According to HSE06 with spin–orbit coupling, mobile electrons in Zr$_{3}$AlC$_{2}$ MAX phase has a S at carrier concentration 1e+18 cm⁻³ and T = 900 K of 13 μV/K, a S at carrier concentration 1e+19 cm⁻³ and T = 900 K of 13 μV/K and a S at carrier concentration 1e+20 cm⁻³ and T = 900 K of 13 μV/K.
According to r²SCAN with spin–orbit coupling, hole transport in Ga$_{2}$S$_{3}$ in R$\bar{3}$m, #166 (remark: The undoped crystal's own electrons and holes change the coefficient by 10 μV/K or more up to 10¹⁹ per cm³ at 600 K and up to 10²⁰ at 900 K, and the second set's often at heavier doping and lower temperature too. Those values, of which some even have their sign reversed, hang on the gap, and on giving electrons and holes the same relaxation time. r2SCAN usually makes a gap too narrow. HSE06 gives these bands a gap of 1.01 eV) has a S at carrier concentration 1e+19 cm⁻³ and T = 900 K of 3 μV/K.